Calculated properties

Formula  Case  Functional  Remark  Result
pristine (111) facet of Cu  ordered monolayer of the phosphonic acid C11H26NO3P (R-PO(OH)2 → RPO3H* + ½ H2, R = 11-aminoundecyl), 1-molecule cell, 3.64 molecules/nm²  rev-vdW-DF2  this kind of calculation missed its lab check; such changes were mostly too negative  ΔΦ -1.92 eV
bare monoclinic HfO2(001)  ordered monolayer of the amine C10H6F17N (R-NH2 → RNH2*, R = 1H,1H,2H,2H-perfluorodecyl), 3.79 molecules per nm², 1 per cell  r2SCAN+rVV10 on rev-vdW-DF2 geometries  this kind of calculation missed its lab check; such changes were mostly too negative  work function shift ΔΦ on coating (vacuum-level step, excluding band bending) -1.55 eV
pristine α-Al<sub>2</sub>O<sub>3</sub>(0001)  ordered monolayer of the thiol C6H5F9S (R-SH → RS* + H*, R = 1H,1H,2H,2H-perfluorohexyl, H* on a surface anion), 1-molecule cell, 2.56 molecules/nm²  optB88-vdW on rev-vdW-DF2 geometries  this kind of calculation missed its lab check; such changes were mostly too negative  work function shift ΔΦ on coating (vacuum-level step, excluding band bending) 0.16 eV
pristine (0001) facet of Co  ordered monolayer of the carboxylic acid C3H6O2 (R-COOH → RCOO* + ½ H2, R = ethyl), 1-molecule cell, 3.81 molecules/nm²  r2SCAN+rVV10 on rev-vdW-DF2 geometries  this kind of calculation missed its lab check; such changes were mostly too negative  ΔΦ -1.50 eV
bare W(110)  ordered monolayer of the alkyne C12H5F17 (R-C≡CH → RCC* + ½ H2, R = 1H,1H,2H,2H-perfluorodecyl), 2.36 molecules per nm², 1 per cell  optB88-vdW on rev-vdW-DF2 geometries  this kind of calculation missed its lab check; such changes were mostly too negative; noisy by about 0.05 eV  ΔΦ -0.03 eV
unmodified Cu<sub>2</sub>O (111) surface  ordered monolayer of the phosphonic acid C11H26NO3P (R-PO(OH)2 → RPO3H* + H*, R = 11-aminoundecyl, H* on a surface anion), 3-molecule cell, 4.84 molecules/nm²  BEEF-vdW on rev-vdW-DF2 geometries  this kind of calculation missed its lab check; such changes were mostly too negative; a non-stoichiometric surface may be more stable; not every molecule is bonded to the surface; protons moved, so the layer isn't quite the equation's product; includes a rearrangement of the surface  work function shift ΔΦ on coating (vacuum-level step, excluding band bending) -1.44 eV
pristine (0001) facet of Ru  ordered monolayer of the alcohol C18H38O (R-OH → RO* + ½ H2, R = octadecyl), 2-molecule cell, 4.54 molecules/nm²  BEEF-vdW on rev-vdW-DF2 geometries  this kind of calculation missed its lab check; such changes were mostly too negative  ΔΦ -1.67 eV
WO<sub>3</sub>(001) (monoclinic, clean surface)  ordered monolayer of the carboxylic acid C19H38O2 (R-COOH → RCOO* + H*, R = octadecyl, H* on a surface anion), 1-molecule cell, 1.84 molecules/nm²  optB88-vdW on rev-vdW-DF2 geometries  this kind of calculation missed its lab check; such changes were mostly too negative; protons moved, so the layer isn't quite the equation's product  work function shift ΔΦ on coating (vacuum-level step, excluding band bending) -1.29 eV
pristine (110) facet of Mo  ordered monolayer of the thiol C11H22S (R-SH → RS* + ½ H2, R = undec-10-enyl), 1-molecule cell, 3.58 molecules/nm²  r2SCAN+rVV10 on rev-vdW-DF2 geometries  this kind of calculation missed its lab check; such changes were mostly too negative  ΔΦ -1.38 eV